According to MACE-MPA-0 (machine-learned potential), Mg2ZnO3 in I4/mmm, tetragonal (-1% isotropic strain within the (100) plane) has a strain energy per atom of 2.055 meV atom⁻¹ and an average in-plane normal stress (+ tensile, − compressive) of -3.383 GPa.

According to CHGNet 0.3.0 (machine-learned potential), WC-type NbN in P-6m2 (+0.75% shear strain between [1-100] and [0001]) has a strain energy per atom of 0.132 meV atom⁻¹ and a shearing stress (τ) of 0.466 GPa.

At the PET-OMat-S (machine-learned potential) level, PrVOSe2 in C2/m (-1.5% biaxial strain in the (001) plane, other dimensions held) shows a strain energy per atom of 6.061 meV atom⁻¹ and an average in-plane normal stress (+ tensile, − compressive) of -3.426 GPa.

At the DFT-LDA level, hexagonal lanthanum(III) oxide (biaxially strained by +2% in the (11-20) plane, cell otherwise fixed) shows a strain energy per atom of 11.00 meV atom⁻¹ and an average in-plane normal stress (+ tensile, − compressive) of 5.234 GPa.

According to r²SCAN, Hg7Se5Te2 in R3m, rhombohedral (biaxially strained by +1.5% in the (0001) plane, cell otherwise fixed) has a strain energy per atom of 4.356 meV atom⁻¹ and an average in-plane normal stress (+ tensile, − compressive) of 1.474 GPa.

According to rigid-ion Morse (force field), SrSnO3 in Imma (+3.6% uniaxial strain along [010]) has a strain energy per atom of 10.91 meV atom⁻¹ and a uniaxial normal stress (compression negative) of 6.982 GPa.

According to r²SCAN, Ni3ZnO7 in R-3, rhombohedral (biaxially strained by +2% in the (0001) plane, cell otherwise fixed) has a strain energy per atom of 10.23 meV atom⁻¹ and an average in-plane normal stress (+ tensile, − compressive) of 8.169 GPa.

At the GGA-PBEsol level, Ba2ScTaO6 in P4/mmm, tetragonal (-1.5% strain along [001], no Poisson relaxation) shows a strain energy per atom of 3.068 meV atom⁻¹ and a uniaxial normal stress (compression negative) of -4.481 GPa.

According to GFN1-xTB (tight binding), GaAl5As6 in Pmm2 (-1.2% biaxial strain in the (001) plane) has a strain energy per atom of 1.648 meV atom⁻¹ and an average in-plane normal stress (+ tensile, − compressive) of -1.013 GPa.

At the GGA-PBEsol level, AuIn2 in Pnma (-1.6% biaxial strain in the (100) plane) shows a strain energy per atom of 4.267 meV atom⁻¹ and an average in-plane normal stress (+ tensile, − compressive) of -1.596 GPa.

At the BEEF-vdW level, CaSn4Se5 in R-3m, rhombohedral (shear strain of +3.6% between the [0001] and [11-20] directions) shows a strain energy per atom of 4.393 meV atom⁻¹ and a shearing stress (τ) of 1.359 GPa.

According to GGA-PBEsol, Fe5Si7 in I4mm, tetragonal (biaxially strained by -3% in the (001) plane, cell otherwise fixed) (remark: doubtful) has a strain energy per atom of 36.03 meV atom⁻¹.

According to GGA-PBEsol, ordered Zr0.5Ti0.5GeO4 in I-4, tetragonal (-1.2% isotropic strain within the (001) plane) has a strain energy per atom of 4.379 meV atom⁻¹ and an average in-plane normal stress (+ tensile, − compressive) of -5.967 GPa.

At the SevenNet-l3i5 (machine-learned potential) level, Hf3C2Sb in P63/mmc (-1.5% biaxial strain in the (0001) plane) shows a strain energy per atom of 6.758 meV atom⁻¹ and an average in-plane normal stress (+ tensile, − compressive) of -4.621 GPa.

According to r²SCAN+D3(BJ), Hf2ZrSe4Te2 in P-3m1, trigonal (+1% isotropic strain within the (0001) plane) has a strain energy per atom of 1.745 meV atom⁻¹ and an average in-plane normal stress (+ tensile, − compressive) of 1.135 GPa.

According to MACE-MPA-0+D3(BJ) (machine-learned potential), SnIBr2 in C2/m, monoclinic (-2% isotropic strain within the (001) plane) has a strain energy per atom of 2.285 meV atom⁻¹ and an average in-plane normal stress (+ tensile, − compressive) of -0.463 GPa.

According to r²SCAN, ordered Al2Sn0.5Si0.5Te in I-4, tetragonal (-1% isotropic strain within the (001) plane) has a strain energy per atom of 1.514 meV atom⁻¹ and an average in-plane normal stress (+ tensile, − compressive) of -0.864 GPa.

According to PET-OMat-S (machine-learned potential), yttrium oxytelluride (Y2O2Te) in I4/mmm, tetragonal (+2% isotropic strain within the (110) plane) has a strain energy per atom of 7.752 meV atom⁻¹ and an average in-plane normal stress (+ tensile, − compressive) of 3.005 GPa.

According to r²SCAN, CsTcF6 in R-3m, rhombohedral (+3% isotropic strain within the (0001) plane) has a strain energy per atom of 1.522 meV atom⁻¹ and an average in-plane normal stress (+ tensile, − compressive) of 0.662 GPa.

At the PET-OMat-S (machine-learned potential) level, ordered Ga0.5Al0.5Bi in Pmm2, orthorhombic (-1.5% isotropic strain within the (001) plane) shows a strain energy per atom of 2.643 meV atom⁻¹ and an average in-plane normal stress (+ tensile, − compressive) of -0.858 GPa.

According to PET-OMat-S (machine-learned potential), C14 TaCo2 in P63/mmc, hexagonal (+3.6% isotropic strain within the (10-10) plane) has a strain energy per atom of 37.00 meV atom⁻¹ and an average in-plane normal stress (+ tensile, − compressive) of 12.24 GPa.

According to SevenNet-l3i5 (machine-learned potential), LuSiO in R-3m, rhombohedral (shear strain of +3.38% between the [11-20] and [1-100] directions) has a strain energy per atom of 2.480 meV atom⁻¹ and a shearing stress (τ) of 1.476 GPa.

At the DFT-LDA level, Hf2SnS4Se2 in P3m1, trigonal (+1.5% isotropic strain within the (0001) plane) shows a strain energy per atom of 4.712 meV atom⁻¹, an average in-plane normal stress (+ tensile, − compressive) of 2.304 GPa and a median of the optical transition energies of 3.941 eV.

At the rigid-ion Morse (force field) level, cassiterite (stannic oxide) (+3% isotropic strain within the (100) plane) shows a strain energy per atom of 20.63 meV atom⁻¹ and an average in-plane normal stress (+ tensile, − compressive) of 8.950 GPa.

According to PET-OMAD-S (machine-learned potential), layered perovskite strontium pyroniobate in Cmc21, orthorhombic (-3% isotropic strain within the (001) plane) has a strain energy per atom of 13.09 meV atom⁻¹ and an average in-plane normal stress (+ tensile, − compressive) of -4.916 GPa.

At the GGA-PBEsol level, In6GaN7 in R3, rhombohedral (-2.4% [1-100] uniaxial strain) shows a strain energy per atom of 4.373 meV atom⁻¹ and a uniaxial normal stress (compression negative) of -3.843 GPa.

At the PET-OMat-S (machine-learned potential) level, VRhCoIr in Pmmm, orthorhombic (+0.8% isotropic strain within the (001) plane) shows a strain energy per atom of 2.215 meV atom⁻¹ and an average in-plane normal stress (+ tensile, − compressive) of 3.345 GPa.

According to r²SCAN, beta-cristobalite silicon dioxide in I-42d, tetragonal (shear strain of +4.5% between the [100] and [001] directions) has a strain energy per atom of 2.587 meV atom⁻¹ and a shearing stress (τ) of 1.231 GPa.

According to HSE, cadmium selenide (CdSe) in Fm-3m, cubic (shear strain of +3.6% between the [110] and [001] directions) has a strain energy per atom of 2.886 meV atom⁻¹ and a shearing stress (τ) of 1.112 GPa.

According to PET-MAD-S 1.6 (machine-learned potential), Mg6RhPt5 in Cmmm, orthorhombic (-4.5% [010] uniaxial strain) has a strain energy per atom of 7.614 meV atom⁻¹ and a uniaxial normal stress (compression negative) of -3.882 GPa.

At the MEAM (force field) level, B19 TiPt (+4.5% strain along [010], no Poisson relaxation) shows a strain energy per atom of 21.42 meV atom⁻¹ and a uniaxial normal stress (compression negative) of 8.963 GPa.

At the SCAN+rVV10 level, AGS (AgGaS2) in P3m1, trigonal (+3% [11-20] uniaxial strain) shows a strain energy per atom of 2.663 meV atom⁻¹ and a uniaxial normal stress (compression negative) of 1.846 GPa.